Calculated properties

Crystal; Symmetry; Case; Functional; Remark; Result
LiSc4Co2; R-3m, rhombohedral; -; PET-OMat-S (machine-learned potential); -; "elastic constant C44 30.33 GPa; Poisson's ratio (Hill) 0.384; longitudinal wave velocity of the polycrystalline aggregate 4.943 km/s; isotropic aggregate VS 2.147 km/s; Debye temperature derived from elastic moduli 275.4 K"
Cd3MgS3Se; P4/mmm, tetragonal; -; PET-MAD-S 1.6 (machine-learned potential); -; "elastic constant C44 37.48 GPa; Poisson's ratio (Hill) 0.287; longitudinal wave velocity of the polycrystalline aggregate 4.825 km/s; isotropic aggregate VS 2.636 km/s; Debye temperature derived from elastic moduli 320.4 K"
CdHg5S5Se; P3m1; -; Stillinger-Weber (force field); -; "elastic constant C44 22.80 GPa; Poisson's ratio (Hill) 0.324; longitudinal wave velocity of the polycrystalline aggregate 3.658 km/s; isotropic aggregate VS 1.865 km/s; Debye temperature derived from elastic moduli 211.2 K"
La2CrAlO6; P4/mmm; -; CHGNet 0.3.0 (machine-learned potential); not the ground state; "elastic constant C44 84.24 GPa; Poisson's ratio (Hill) 0.294; longitudinal wave velocity of the polycrystalline aggregate 6.575 km/s; isotropic aggregate VS 3.552 km/s; Debye temperature derived from elastic moduli 521.5 K"
Ba3Hf2Se7; I4/mmm, tetragonal; -; PET-OMat-S (machine-learned potential); -; "elastic constant C44 19.64 GPa; Poisson's ratio (Hill) 0.287; longitudinal wave velocity of the polycrystalline aggregate 3.752 km/s; isotropic aggregate VS 2.050 km/s; Debye temperature derived from elastic moduli 217.8 K"
Al2SnS; I-42d, tetragonal; -; SevenNet-0 (machine-learned potential); -; "elastic constant C44 14.84 GPa; Poisson's ratio (Hill) 0.406; longitudinal wave velocity of the polycrystalline aggregate 4.661 km/s; isotropic aggregate VS 1.852 km/s; Debye temperature derived from elastic moduli 216.8 K"
LiFeC2O6; R-3, rhombohedral; -; PET-OMat-S (machine-learned potential); not the ground state; "elastic constant C44 20.04 GPa; Poisson's ratio (Hill) 0.255; longitudinal wave velocity of the polycrystalline aggregate 6.361 km/s; isotropic aggregate VS 3.649 km/s; Debye temperature derived from elastic moduli 566.8 K"
FeNi2; P-3m1, trigonal; -; MACE-MPA-0 (machine-learned potential); -; "elastic constant C44 76.31 GPa; Poisson's ratio (Hill) 0.299; longitudinal wave velocity of the polycrystalline aggregate 5.891 km/s; isotropic aggregate VS 3.153 km/s; Debye temperature derived from elastic moduli 467.4 K"
Mn2FeCoN4; I-4, tetragonal; -; SevenNet-0 (machine-learned potential); -; "elastic constant C44 23.27 GPa; Poisson's ratio (Hill) 0.452; longitudinal wave velocity of the polycrystalline aggregate 6.776 km/s; isotropic aggregate VS 2.003 km/s; Debye temperature derived from elastic moduli 318.6 K"
Ta3Zr3VBi2; P-62m; -; PET-OMat-S (machine-learned potential); -; "elastic constant C44 61.72 GPa; Poisson's ratio (Hill) 0.367; longitudinal wave velocity of the polycrystalline aggregate 3.686 km/s; isotropic aggregate VS 1.689 km/s; Debye temperature derived from elastic moduli 205.1 K"
BaInSiF; P4/nmm, tetragonal; -; PET-MAD-S 1.6 (machine-learned potential); -; "elastic constant C44 23.73 GPa; Poisson's ratio (Hill) 0.281; longitudinal wave velocity of the polycrystalline aggregate 3.759 km/s; isotropic aggregate VS 2.073 km/s; Debye temperature derived from elastic moduli 238.4 K"
Sc4AuAg2Al; R-3m, rhombohedral; keeping the Sc4AuAg2In lattice; PET-OMAD-S (machine-learned potential); -; "elastic constant C44 28.58 GPa; Poisson's ratio (Hill) 0.324; longitudinal wave velocity of the polycrystalline aggregate 4.304 km/s; isotropic aggregate VS 2.195 km/s; Debye temperature derived from elastic moduli 270.9 K"
CsIF2; P63/mmc; -; DFT (r2SCAN); -; elastic constant C44 -0.26 GPa
PdNi6Sn4; P3m1, trigonal; -; MACE-MPA-0 (machine-learned potential); -; "elastic constant C44 29.97 GPa; Poisson's ratio (Hill) 0.406; longitudinal wave velocity of the polycrystalline aggregate 4.275 km/s; isotropic aggregate VS 1.702 km/s; Debye temperature derived from elastic moduli 231.1 K"
Y3PdCd2; P-3m1; -; MACE-MPA-0 (machine-learned potential); -; "elastic constant C44 26.58 GPa; Poisson's ratio (Hill) 0.308; longitudinal wave velocity of the polycrystalline aggregate 3.894 km/s; isotropic aggregate VS 2.050 km/s; Debye temperature derived from elastic moduli 233.9 K"
Fe6ZnGe; P4/mmm, tetragonal; -; MACE-MPA-0 (machine-learned potential); -; "elastic constant C44 107.2 GPa; Poisson's ratio (Hill) 0.347; longitudinal wave velocity of the polycrystalline aggregate 5.429 km/s; isotropic aggregate VS 2.628 km/s; Debye temperature derived from elastic moduli 382.4 K"
AlBAs2; R3m, rhombohedral; -; PET-MAD-S 1.6 (machine-learned potential); -; "elastic constant C44 54.41 GPa; Poisson's ratio (Hill) 0.228; empirical Vickers hardness estimate 9.209 GPa; longitudinal wave velocity of the polycrystalline aggregate 6.360 km/s; isotropic aggregate VS 3.773 km/s; Debye temperature derived from elastic moduli 473.1 K"
V3Ir3Ge2Si; P-62m, hexagonal; -; PET-OMat-S (machine-learned potential); -; "elastic constant C44 83.30 GPa; Poisson's ratio (Hill) 0.298; longitudinal wave velocity of the polycrystalline aggregate 5.093 km/s; isotropic aggregate VS 2.729 km/s; Debye temperature derived from elastic moduli 370.7 K"
Mn2Co5Pt; P4mm, tetragonal; -; PET-OMat-S (machine-learned potential); -; "elastic constant C44 116.4 GPa; Poisson's ratio (Hill) 0.320; longitudinal wave velocity of the polycrystalline aggregate 4.963 km/s; isotropic aggregate VS 2.556 km/s; Debye temperature derived from elastic moduli 370.6 K"
Ta4ZrFe5; P4/mmm, tetragonal; 6 GPa; PET-OMat-S (machine-learned potential); -; "elastic constant C44 59.93 GPa; Poisson's ratio (Hill) 0.364; longitudinal wave velocity of the polycrystalline aggregate 4.874 km/s; isotropic aggregate VS 2.257 km/s; Debye temperature derived from elastic moduli 312.1 K"
NbVN; P4/nmm, tetragonal; -; BEEF-vdW; -; "elastic constant C44 117.5 GPa; Poisson's ratio (Hill) 0.264; longitudinal wave velocity of the polycrystalline aggregate 7.786 km/s; isotropic aggregate VS 4.407 km/s; Debye temperature derived from elastic moduli 641.0 K"
Pt5SnSb; P4/mmm, tetragonal; -; SevenNet-l3i5 (machine-learned potential); -; "elastic constant C44 38.84 GPa; Poisson's ratio (Hill) 0.403; longitudinal wave velocity of the polycrystalline aggregate 3.723 km/s; isotropic aggregate VS 1.500 km/s; Debye temperature derived from elastic moduli 192.4 K"
Cd2HgTe3; P3m1, trigonal; -; DFT-LDA; -; "elastic constant C44 12.63 GPa; Poisson's ratio (Hill) 0.355; longitudinal wave velocity of the polycrystalline aggregate 3.120 km/s; isotropic aggregate VS 1.478 km/s; Debye temperature derived from elastic moduli 153.3 K"
Cd3Hg2ZnSe6; P3m1, trigonal; -; DFT (PBEsol); -; "elastic constant C44 13.40 GPa; Poisson's ratio (Hill) 0.368; longitudinal wave velocity of the polycrystalline aggregate 3.379 km/s; isotropic aggregate VS 1.542 km/s; Debye temperature derived from elastic moduli 171.6 K"